Simulation summary

Within HSE06 on r2SCAN geometries, vacancy-type Frank partial with interstitial Cr at its core, in silicon (Fd-3m) (Burgers vector 1/3⟨111⟩, line along ⟨110⟩, fault plane (111), core structure: 5/7 ring, with every atom fourfold, one defect per 15.4 Å of line) (remark: not checked against measurements) is found to have an equilibrium charge state q at the dislocation core for EF = E_VBM + Eg/2 of 1 e, a most stable charge state in the bulk with the Fermi level at mid-gap of 1 e and a (+1/0) transition level above the bulk valence band maximum for the defect at the dislocation core of 0.65 eV.

Interstitial Zn at the core of the 30° Shockley partial dislocation with Sb core atoms in aluminum antimonide (F-43m) (Burgers vector 1/6⟨112⟩, line along ⟨110⟩, glide plane (111), core structure: glide set, with its core atoms paired along the line, one defect per 17.5 Å of line) was studied in HSE06 on r2SCAN geometries (remark: not checked against measurements), where its equilibrium charge state q at the dislocation core for EF = E_VBM + Eg/2 equals 0.00 e, its most stable charge state in the bulk with the Fermi level at mid-gap equals 0.00 e, its +2/+1 charge-state transition energy in the bulk crystal, away from the dislocation, referenced to the bulk valence band edge equals 0.38 eV and its +1/0 charge-state transition energy in the bulk crystal, away from the dislocation, referenced to the bulk valence band edge equals 0.61 eV.

an extra Mg atom in hydrogenated amorphous silicon carbonitride (SiCN:H) with 21% H (Fermi level at mid-gap) was studied in r2SCAN+rVV10 on r2SCAN geometries (remark: not checked against measurements; the glass is a bond-switching model; no lower charge was tried; the guest binds to a flaw of the glass in some cells), where its stable charge state q equals 0.00 e.

Ta substituting for Si at the 30° Si-core basal Shockley partial in silicon carbide (P6_3mc) (4H polytype, Burgers vector 1/3⟨1-100⟩, line along ⟨11-20⟩, glide plane (0001), core structure: glide set, with its core atoms paired along the line, one defect per 12.3 Å of line) was studied in HSE06 on r2SCAN geometries (remark: not checked against measurements), where its equilibrium charge state q at the dislocation core for EF = E_VBM + Eg/2 equals 1 e, its most stable charge state in the bulk with the Fermi level at mid-gap equals 1 e, its (+1/0) transition level above the bulk valence band maximum for the defect at the dislocation core equals 2.11 eV, its +1/0 charge-state transition energy in the bulk crystal, away from the dislocation, referenced to the bulk valence band edge equals 2.51 eV and its 0/-1 charge-state transition energy in the bulk crystal, away from the dislocation, referenced to the bulk valence band edge equals 3.13 eV.

Within HSE06 on r2SCAN geometries, interstitial Li at the Ga core of the 30° Shockley partial in GaAs (F-43m) (Burgers vector 1/6⟨112⟩, line along ⟨110⟩, glide plane (111), core structure: glide set, with its core atoms paired along the line, one defect per 16.0 Å of line) (remark: not checked against measurements) is found to have an equilibrium charge state q at the dislocation core for EF = E_VBM + Eg/2 of 1 e and a most stable charge state in the bulk with the Fermi level at mid-gap of 1 e.

Within DD-PBE0 on r2SCAN geometries, tin interstitial in amorphous hydrogenated silicon, 10 at.% hydrogen (Fermi level at mid-gap) (remark: not checked against measurements; a learned potential made the glass; no lower charge was tried) is found to have a stable charge state q of 0.00 e.

silver interstitial in hydrogenated SiCN glass, 39 at.% hydrogen (Fermi level at mid-gap) was studied in HSE06 on r2SCAN geometries (remark: not checked against measurements; the glass is a bond-switching model; no lower charge was tried), where its stable charge state q equals 1 e.

Tellurium on the phosphorus sublattice at the In-core 30° Shockley partial dislocation in indium phosphide (F-43m) (Burgers vector 1/6⟨112⟩, line along ⟨110⟩, glide plane (111), core structure: glide set, with its core atoms paired along the line, one defect per 16.7 Å of line) was studied in HSE06 on r2SCAN geometries (remark: not checked against measurements), where its ground-state charge of the core-segregated defect, Fermi level 65% of the gap above the valence band edge equals 1 e and its ground-state charge of the defect in bulk material away from the dislocation, Fermi level 65% of the gap above the valence band edge equals 1 e.